Relaxed structures from a DFT study of Cd on Zn's site at the threading edge (a-type) dislocation in ZnO (P63mc)

They can include metastable forms and reference structures, such as a clean host or a free molecule. Learned potentials proposed many of the starting structures, and made any amorphous part.

The defect in the dipole's cell (CdO340Zn339, charge -2), relaxed in r2SCAN:
680
Lattice="27.3351 0 0 1.646 28.0585 -0.0001 0 0 10.4225" pbc="T T T"
Zn 7.615 17.733 -0.001
Zn 15.463 20.26 0.002
Zn 12.393 20.418 -0.001
Zn 9.24 20.516 0
Zn 6.042 20.552 0
Zn 19.676 25.494 0.005
O 3.192 9.041 1.933
O 8.907 8.993 1.935
O 6.057 9.303 1.887
O 1.499 11.829 1.948
O 10.594 11.801 1.949
O 4.495 12.075 1.932
O 7.618 12.059 1.931
O 21.24 14.148 1.941
O 18.18 14.153 1.942
O 24.252 14.377 1.949
O 19.705 16.934 1.912
O 16.733 17.187 1.938
O 22.677 17.174 1.934
O 18.33 19.994 1.884
O 21.068 19.991 1.89
O 21.601 22.842 1.941
O 17.765 22.857 1.944
O 16.344 0.196 1.986
O 19.715 0.169 1.985
O 12.933 0.344 1.984
O 23.132 0.263 1.981
O 26.58 0.424 1.982
O 9.502 0.549 1.987
O 2.69 0.604 1.988
O 6.096 0.658 1.991
O 18.036 2.894 1.98
O 21.407 2.905 1.98
O 14.665 2.965 1.981
O 24.815 3.005 1.979
O 11.253 3.13 1.983
O 0.925 3.179 1.984
O 4.385 3.409 2
O 7.807 3.375 1.996
O 19.722 5.629 1.975
O 16.395 5.663 1.975
O 23.06 5.671 1.975
O 13.049 5.773 1.975
O 26.434 5.795 1.975
O 2.531 6.023 1.981
O 9.644 5.981 1.978
O 6.097 6.362 2.011
O 18.127 8.451 1.967
O 21.313 8.451 1.967
O 14.965 8.551 1.966
O 24.482 8.555 1.965
O 11.872 8.733 1.96
O 27.579 8.752 1.96
O 19.715 11.281 1.958
O 16.622 11.357 1.959
O 22.809 11.355 1.958
O 13.583 11.559 1.959
O 25.849 11.566 1.958
O 15.17 14.382 1.952
O 12.175 14.624 1.957
O 27.246 14.636 1.954
O 9.164 14.838 1.953
O 2.935 14.852 1.952
O 6.054 14.921 1.952
O 25.658 17.449 1.952
O 13.752 17.451 1.958
O 1.362 17.641 1.96
O 10.721 17.635 1.962
O 4.476 17.738 1.962
O 7.617 17.735 1.963
O 15.433 20.274 1.962
O 23.959 20.26 1.956
O 12.377 20.417 1.964
O 27.024 20.409 1.959
O 2.845 20.509 1.965
O 6.043 20.545 1.968
O 9.234 20.513 1.967
O 14.401 23.042 1.977
O 24.973 23.007 1.974
O 11.043 23.196 1.976
O 28.356 23.168 1.973
O 4.373 23.259 1.975
O 7.708 23.269 1.976
O 19.677 25.475 2.004
O 16.251 25.626 1.988
O 23.107 25.584 1.986
O 26.551 25.746 1.979
O 12.824 25.819 1.982
O 2.647 25.908 1.98
O 6.043 25.985 1.983
O 9.425 25.955 1.983
Zn 19.697 18.754 2.529
Cd 19.684 21.754 2.497
Zn 16.334 2.079 2.599
Zn 19.722 2.05 2.599
Zn 23.133 2.141 2.599
Zn 12.921 2.228 2.598
Zn 26.575 2.305 2.599
Zn 9.482 2.44 2.601
Zn 2.7 2.493 2.603
Zn 6.09 2.549 2.607
Zn 14.697 4.839 2.599
Zn 18.05 4.765 2.601
Zn 21.399 4.777 2.6
Zn 24.773 4.877 2.599
Zn 11.307 5.004 2.598
Zn 0.857 5.05 2.6
Zn 4.339 5.289 2.619
Zn 7.846 5.252 2.617
Zn 16.516 7.524 2.605
Zn 19.72 7.493 2.604
Zn 22.928 7.532 2.604
Zn 13.357 7.619 2.602
Zn 26.096 7.637 2.602
Zn 1.835 7.796 2.599
Zn 10.284 7.769 2.597
Zn 7.359 8.029 2.606
Zn 4.729 8.092 2.631
Zn 18.144 10.306 2.603
Zn 21.285 10.307 2.603
Zn 15.034 10.404 2.603
Zn 24.4 10.409 2.602
Zn 11.996 10.586 2.595
Zn 27.442 10.604 2.596
Zn 9.006 10.835 2.582
Zn 3.089 10.878 2.585
Zn 6.052 11.102 2.575
Zn 19.709 13.128 2.593
Zn 16.601 13.204 2.595
Zn 22.82 13.202 2.594
Zn 13.585 13.413 2.594
Zn 25.842 13.42 2.592
Zn 1.501 13.677 2.592
Zn 10.589 13.65 2.592
Zn 4.516 13.904 2.597
Zn 7.582 13.889 2.596
Zn 18.139 15.989 2.578
Zn 21.267 15.983 2.577
Zn 15.152 16.233 2.59
Zn 24.263 16.228 2.586
Zn 12.169 16.478 2.597
Zn 27.245 16.49 2.595
Zn 2.949 16.697 2.602
Zn 9.137 16.684 2.602
Zn 6.045 16.767 2.603
Zn 16.812 19.034 2.581
Zn 22.584 19.018 2.578
Zn 13.856 19.307 2.597
Zn 25.542 19.305 2.591
Zn 1.293 19.498 2.597
Zn 10.78 19.491 2.601
Zn 4.452 19.596 2.601
Zn 7.63 19.592 2.602
Zn 23.303 22.038 2.567
Zn 16.062 22.06 2.572
Zn 12.691 22.263 2.586
Zn 26.696 22.253 2.581
Zn 2.715 22.372 2.592
Zn 6.042 22.411 2.596
Zn 9.361 22.375 2.594
Zn 17.92 24.701 2.594
Zn 21.426 24.683 2.593
Zn 14.493 24.913 2.591
Zn 24.866 24.874 2.589
Zn 28.302 25.041 2.593
Zn 4.362 25.132 2.598
Zn 7.727 25.142 2.6
Zn 11.094 25.069 2.597
Zn 19.668 27.375 2.597
Zn 16.249 27.508 2.599
Zn 23.092 27.462 2.599
Zn 26.539 27.624 2.597
Zn 12.817 27.703 2.597
Zn 2.652 27.79 2.598
Zn 9.421 27.837 2.602
Zn 6.051 27.866 2.603
O 4.718 7.99 4.546
O 7.375 7.969 4.538
O 9.005 10.828 4.544
O 3.092 10.866 4.544
O 6.05 11.091 4.52
O 18.139 15.981 4.533
O 21.266 15.975 4.532
O 19.7 18.759 4.48
O 16.842 19.04 4.544
O 22.562 19.021 4.539
O 16.335 2.094 4.588
O 19.723 2.067 4.588
O 12.925 2.239 4.589
O 23.13 2.157 4.587
O 26.572 2.326 4.588
O 9.482 2.449 4.595
O 2.697 2.504 4.596
O 6.089 2.55 4.6
O 18.052 4.779 4.582
O 21.398 4.794 4.581
O 14.701 4.852 4.581
O 24.769 4.894 4.581
O 11.311 5.015 4.584
O 0.852 5.065 4.585
O 4.343 5.279 4.607
O 7.836 5.252 4.603
O 16.52 7.529 4.572
O 19.72 7.5 4.572
O 22.925 7.539 4.571
O 13.364 7.621 4.567
O 26.092 7.641 4.566
O 1.829 7.79 4.558
O 10.292 7.762 4.557
O 18.143 10.305 4.567
O 21.286 10.306 4.566
O 15.032 10.399 4.567
O 24.402 10.404 4.565
O 11.995 10.577 4.562
O 27.444 10.596 4.561
O 19.709 13.122 4.555
O 16.596 13.197 4.558
O 22.826 13.195 4.556
O 13.578 13.404 4.562
O 25.85 13.41 4.56
O 10.581 13.641 4.559
O 1.51 13.666 4.558
O 4.521 13.893 4.551
O 7.576 13.878 4.551
O 15.155 16.227 4.556
O 24.261 16.221 4.552
O 12.168 16.468 4.567
O 27.248 16.479 4.563
O 2.952 16.688 4.566
O 9.133 16.675 4.567
O 6.044 16.759 4.566
O 13.875 19.297 4.569
O 25.526 19.295 4.564
O 1.287 19.49 4.571
O 10.788 19.483 4.575
O 4.451 19.591 4.574
O 7.632 19.587 4.575
O 23.259 22.041 4.595
O 16.103 22.061 4.597
O 12.702 22.263 4.585
O 26.686 22.257 4.581
O 2.713 22.376 4.581
O 6.042 22.415 4.582
O 9.363 22.377 4.583
O 21.394 24.645 4.604
O 17.949 24.665 4.604
O 14.5 24.918 4.589
O 24.857 24.884 4.587
O 4.36 25.144 4.586
O 11.096 25.078 4.587
O 28.299 25.056 4.585
O 7.727 25.152 4.587
O 19.669 27.387 4.594
O 16.255 27.505 4.595
O 23.084 27.461 4.594
O 26.535 27.644 4.588
O 12.82 27.714 4.591
O 2.65 27.807 4.589
O 9.421 27.847 4.592
O 6.049 27.878 4.592
O 19.676 21.699 4.803
Zn 6.085 6.387 5.128
Zn 16.343 0.21 5.207
Zn 19.714 0.183 5.207
Zn 23.124 0.273 5.203
Zn 12.938 0.352 5.203
Zn 26.577 0.444 5.203
Zn 2.69 0.617 5.205
Zn 9.504 0.561 5.204
Zn 6.097 0.665 5.207
Zn 18.035 2.905 5.204
Zn 21.406 2.919 5.202
Zn 14.663 2.978 5.201
Zn 24.813 3.02 5.2
Zn 11.253 3.142 5.198
Zn 0.926 3.195 5.199
Zn 4.388 3.404 5.202
Zn 7.806 3.377 5.199
Zn 19.721 5.633 5.2
Zn 16.391 5.666 5.198
Zn 23.062 5.675 5.196
Zn 13.04 5.775 5.187
Zn 26.442 5.799 5.185
Zn 2.55 6.03 5.166
Zn 9.624 5.985 5.167
Zn 18.127 8.447 5.205
Zn 21.313 8.447 5.204
Zn 14.966 8.542 5.203
Zn 24.481 8.547 5.202
Zn 11.874 8.719 5.199
Zn 27.578 8.74 5.199
Zn 3.201 9.026 5.187
Zn 8.906 8.982 5.186
Zn 6.058 9.281 5.155
Zn 19.714 11.276 5.206
Zn 22.813 11.349 5.205
Zn 16.618 11.35 5.206
Zn 13.578 11.549 5.202
Zn 25.853 11.556 5.2
Zn 1.504 11.816 5.195
Zn 10.59 11.787 5.195
Zn 7.613 12.043 5.188
Zn 4.499 12.06 5.19
Zn 21.244 14.146 5.198
Zn 18.177 14.151 5.198
Zn 15.164 14.377 5.197
Zn 24.258 14.373 5.195
Zn 12.167 14.612 5.201
Zn 27.254 14.626 5.198
Zn 2.941 14.842 5.202
Zn 9.157 14.827 5.203
Zn 6.053 14.913 5.203
Zn 19.705 16.952 5.158
Zn 16.743 17.194 5.184
Zn 22.67 17.178 5.182
Zn 13.755 17.443 5.205
Zn 25.655 17.444 5.2
Zn 1.361 17.637 5.208
Zn 10.721 17.629 5.21
Zn 4.476 17.737 5.211
Zn 7.615 17.732 5.211
Zn 18.386 19.995 5.241
Zn 21.024 19.968 5.249
Zn 15.462 20.267 5.2
Zn 23.933 20.255 5.196
Zn 12.394 20.416 5.212
Zn 27.008 20.411 5.208
Zn 2.838 20.515 5.21
Zn 9.241 20.516 5.212
Zn 6.042 20.551 5.212
Zn 14.438 23.045 5.207
Zn 24.936 23.012 5.205
Zn 11.058 23.206 5.207
Zn 28.342 23.182 5.205
Zn 4.369 23.273 5.207
Zn 7.712 23.281 5.208
Zn 19.676 25.493 5.204
Zn 16.272 25.612 5.205
Zn 23.082 25.569 5.204
Zn 12.834 25.829 5.205
Zn 26.54 25.761 5.203
Zn 2.642 25.925 5.205
Zn 6.043 25.999 5.207
Zn 9.43 25.967 5.206
Zn 17.895 22.799 5.269
Zn 21.463 22.78 5.269
O 3.191 9.041 7.144
O 8.907 8.993 7.146
O 6.057 9.303 7.099
O 4.495 12.075 7.144
O 7.618 12.059 7.143
O 19.705 16.943 7.106
O 16.745 17.199 7.145
O 22.667 17.183 7.142
O 16.343 0.197 7.198
O 19.716 0.17 7.197
O 12.939 0.335 7.196
O 23.126 0.253 7.194
O 26.577 0.42 7.194
O 9.505 0.546 7.199
O 2.689 0.602 7.199
O 6.097 0.656 7.203
O 18.036 2.893 7.192
O 21.407 2.905 7.191
O 14.664 2.965 7.192
O 24.813 3.001 7.191
O 11.255 3.127 7.194
O 0.924 3.177 7.196
O 4.385 3.408 7.211
O 7.808 3.373 7.208
O 19.722 5.629 7.186
O 16.394 5.663 7.186
O 23.06 5.671 7.186
O 13.049 5.774 7.186
O 26.433 5.794 7.186
O 2.53 6.022 7.192
O 9.645 5.98 7.19
O 6.097 6.362 7.222
O 18.127 8.452 7.178
O 21.313 8.452 7.178
O 14.965 8.552 7.177
O 24.481 8.555 7.176
O 11.872 8.734 7.172
O 27.578 8.753 7.172
O 19.715 11.282 7.169
O 16.622 11.359 7.17
O 22.809 11.357 7.169
O 13.584 11.562 7.171
O 25.848 11.568 7.169
O 1.499 11.83 7.16
O 10.594 11.802 7.161
O 18.181 14.157 7.154
O 21.239 14.152 7.153
O 15.173 14.388 7.164
O 24.249 14.383 7.161
O 12.177 14.626 7.168
O 27.244 14.638 7.165
O 9.164 14.839 7.164
O 2.934 14.852 7.164
O 6.054 14.922 7.163
O 13.759 17.455 7.171
O 25.652 17.453 7.166
O 1.359 17.642 7.171
O 10.725 17.636 7.174
O 4.475 17.739 7.174
O 7.618 17.736 7.174
O 18.369 20.064 7.168
O 21.037 20.055 7.168
O 15.452 20.273 7.159
O 23.942 20.258 7.154
O 12.389 20.417 7.176
O 27.013 20.409 7.171
O 2.841 20.509 7.177
O 6.043 20.545 7.179
O 9.239 20.512 7.179
O 17.908 22.794 7.249
O 21.452 22.777 7.25
O 14.435 23.032 7.191
O 24.939 22.996 7.188
O 11.054 23.192 7.188
O 28.345 23.164 7.185
O 4.371 23.257 7.187
O 7.711 23.267 7.188
O 19.676 25.496 7.198
O 16.274 25.601 7.198
O 23.083 25.557 7.196
O 26.541 25.737 7.191
O 12.834 25.811 7.195
O 2.643 25.905 7.192
O 6.043 25.983 7.194
O 9.428 25.952 7.195
Zn 19.7 18.748 7.747
Zn 19.683 21.655 7.729
Zn 19.723 2.05 7.811
Zn 16.333 2.079 7.811
Zn 23.131 2.134 7.81
Zn 12.924 2.221 7.809
Zn 26.574 2.302 7.81
Zn 9.483 2.438 7.812
Zn 2.7 2.492 7.814
Zn 6.09 2.548 7.818
Zn 14.697 4.838 7.81
Zn 18.05 4.765 7.812
Zn 21.4 4.777 7.812
Zn 24.772 4.874 7.81
Zn 0.856 5.049 7.811
Zn 11.308 5.002 7.809
Zn 4.339 5.288 7.83
Zn 7.847 5.25 7.828
Zn 16.516 7.524 7.816
Zn 19.72 7.493 7.815
Zn 22.928 7.532 7.815
Zn 13.357 7.619 7.813
Zn 26.096 7.637 7.813
Zn 1.834 7.796 7.81
Zn 10.284 7.768 7.808
Zn 7.359 8.029 7.818
Zn 4.729 8.093 7.843
Zn 18.144 10.307 7.814
Zn 21.285 10.307 7.814
Zn 15.034 10.405 7.814
Zn 24.4 10.41 7.812
Zn 11.997 10.587 7.807
Zn 27.44 10.605 7.806
Zn 9.007 10.835 7.793
Zn 3.088 10.879 7.796
Zn 6.052 11.103 7.786
Zn 19.709 13.129 7.805
Zn 16.603 13.207 7.806
Zn 22.819 13.205 7.804
Zn 13.588 13.417 7.805
Zn 25.839 13.423 7.803
Zn 1.499 13.678 7.804
Zn 10.591 13.652 7.803
Zn 4.516 13.905 7.808
Zn 7.583 13.889 7.807
Zn 18.146 15.994 7.788
Zn 21.26 15.988 7.787
Zn 15.163 16.241 7.801
Zn 24.253 16.235 7.797
Zn 12.175 16.481 7.809
Zn 27.24 16.493 7.806
Zn 2.947 16.699 7.813
Zn 9.14 16.685 7.813
Zn 6.045 16.768 7.815
Zn 16.833 19.045 7.786
Zn 22.568 19.025 7.784
Zn 13.875 19.313 7.809
Zn 25.525 19.31 7.804
Zn 1.285 19.5 7.808
Zn 10.788 19.493 7.811
Zn 4.45 19.597 7.812
Zn 7.633 19.594 7.813
Zn 16.113 22.049 7.771
Zn 23.251 22.024 7.767
Zn 12.711 22.263 7.794
Zn 26.677 22.253 7.789
Zn 2.709 22.372 7.802
Zn 6.043 22.411 7.807
Zn 9.367 22.375 7.805
Zn 17.955 24.681 7.805
Zn 21.388 24.664 7.805
Zn 14.505 24.905 7.804
Zn 24.853 24.865 7.802
Zn 28.297 25.038 7.804
Zn 4.36 25.131 7.809
Zn 7.728 25.14 7.811
Zn 11.099 25.066 7.808
Zn 19.668 27.381 7.812
Zn 23.084 27.443 7.807
Zn 16.255 27.49 7.807
Zn 26.535 27.618 7.807
Zn 12.821 27.698 7.808
Zn 2.651 27.788 7.809
Zn 9.423 27.835 7.813
Zn 6.051 27.864 7.814
O 7.375 7.969 9.75
O 6.05 11.091 9.731
O 18.138 15.976 9.743
O 21.267 15.97 9.742
O 19.699 18.724 9.687
O 16.824 19.029 9.743
O 22.581 19.009 9.74
O 16.334 2.095 9.8
O 19.724 2.068 9.8
O 12.924 2.24 9.799
O 23.131 2.159 9.797
O 26.573 2.327 9.798
O 9.482 2.449 9.805
O 2.697 2.504 9.807
O 6.089 2.55 9.811
O 18.052 4.779 9.793
O 21.398 4.794 9.792
O 14.701 4.853 9.793
O 24.769 4.895 9.792
O 11.311 5.015 9.795
O 0.852 5.065 9.796
O 4.343 5.28 9.818
O 7.836 5.252 9.814
O 16.519 7.529 9.783
O 19.72 7.5 9.783
O 22.925 7.539 9.782
O 13.363 7.62 9.778
O 26.092 7.641 9.777
O 1.829 7.79 9.769
O 10.292 7.762 9.768
O 4.718 7.99 9.757
O 18.143 10.304 9.778
O 21.286 10.305 9.777
O 15.031 10.398 9.777
O 24.403 10.403 9.776
O 11.994 10.577 9.773
O 27.444 10.596 9.772
O 9.005 10.828 9.755
O 3.092 10.866 9.755
O 19.708 13.12 9.765
O 16.594 13.194 9.768
O 22.827 13.193 9.766
O 13.577 13.403 9.773
O 25.851 13.409 9.77
O 10.581 13.641 9.77
O 1.511 13.666 9.769
O 4.521 13.893 9.763
O 7.576 13.878 9.763
O 15.155 16.225 9.766
O 24.261 16.218 9.762
O 12.168 16.467 9.778
O 27.249 16.479 9.774
O 2.953 16.688 9.777
O 9.133 16.675 9.778
O 6.044 16.759 9.777
O 13.873 19.297 9.782
O 25.529 19.296 9.776
O 1.288 19.49 9.782
O 10.786 19.483 9.785
O 4.451 19.591 9.784
O 7.631 19.587 9.785
O 19.675 21.685 9.844
O 16.079 22.049 9.787
O 23.284 22.029 9.783
O 12.697 22.263 9.792
O 26.691 22.257 9.788
O 2.714 22.376 9.791
O 6.042 22.415 9.792
O 9.362 22.377 9.793
O 17.949 24.688 9.81
O 21.394 24.669 9.81
O 14.5 24.919 9.801
O 24.857 24.885 9.798
O 4.36 25.145 9.797
O 11.096 25.079 9.798
O 28.299 25.056 9.795
O 7.727 25.152 9.798
O 19.669 27.389 9.811
O 16.253 27.508 9.802
O 23.086 27.464 9.801
O 26.536 27.645 9.798
O 12.819 27.715 9.801
O 2.65 27.808 9.8
O 9.421 27.848 9.803
O 6.049 27.878 9.803
Zn 6.085 6.387 10.339
Zn 16.34 0.21 10.417
Zn 19.716 0.184 10.417
Zn 23.125 0.275 10.413
Zn 12.937 0.354 10.413
Zn 26.577 0.445 10.414
Zn 2.689 0.617 10.416
Zn 9.504 0.561 10.414
Zn 6.097 0.665 10.417
Zn 18.035 2.905 10.415
Zn 21.407 2.919 10.414
Zn 14.662 2.978 10.412
Zn 24.813 3.02 10.41
Zn 11.252 3.142 10.409
Zn 0.926 3.195 10.41
Zn 4.388 3.405 10.413
Zn 7.805 3.377 10.41
Zn 19.721 5.633 10.411
Zn 16.391 5.666 10.409
Zn 23.062 5.675 10.407
Zn 13.04 5.775 10.398
Zn 26.443 5.799 10.396
Zn 2.55 6.03 10.377
Zn 9.624 5.985 10.378
Zn 18.127 8.446 10.416
Zn 21.313 8.447 10.415
Zn 14.966 8.541 10.414
Zn 24.482 8.546 10.413
Zn 11.874 8.719 10.41
Zn 27.578 8.74 10.41
Zn 3.201 9.026 10.398
Zn 8.906 8.982 10.396
Zn 6.058 9.281 10.366
Zn 16.617 11.349 10.417
Zn 19.714 11.274 10.418
Zn 22.813 11.347 10.416
Zn 13.578 11.548 10.412
Zn 25.854 11.555 10.411
Zn 1.504 11.816 10.406
Zn 10.59 11.787 10.406
Zn 7.613 12.043 10.399
Zn 4.499 12.06 10.401
Zn 18.175 14.146 10.409
Zn 21.245 14.141 10.408
Zn 15.163 14.376 10.408
Zn 24.259 14.371 10.406
Zn 12.167 14.612 10.411
Zn 27.254 14.626 10.409
Zn 2.941 14.842 10.413
Zn 9.157 14.827 10.413
Zn 6.053 14.913 10.414
Zn 19.705 16.934 10.39
Zn 16.744 17.191 10.399
Zn 22.669 17.174 10.397
Zn 13.756 17.443 10.413
Zn 25.655 17.443 10.409
Zn 1.361 17.637 10.418
Zn 10.721 17.629 10.421
Zn 4.476 17.737 10.421
Zn 18.385 19.99 10.386
Zn 21.024 19.96 10.399
Zn 23.934 20.249 10.42
Zn 27.01 20.413 10.417
Zn 2.839 20.515 10.421
Zn 17.863 22.801 10.393
Zn 21.494 22.781 10.388
Zn 14.432 23.044 10.414
Zn 24.942 23.011 10.412
Zn 11.056 23.206 10.416
Zn 28.343 23.183 10.414
Zn 4.369 23.273 10.418
Zn 7.711 23.281 10.418
Zn 16.27 25.618 10.418
Zn 23.084 25.575 10.417
Zn 12.833 25.83 10.415
Zn 26.541 25.762 10.414
Zn 2.643 25.926 10.415
Zn 6.043 25.999 10.418
Zn 9.429 25.968 10.417
